Calculations on TlKBr2 (space group R-3m) with RPA@r2SCAN yield an energy of formation of -1.55 eV per atom.

Calculations on ScSrSb (space group I4/mmm) with SevenNet-l3i5 (machine-learned potential) yield a bulk modulus of 42 GPa.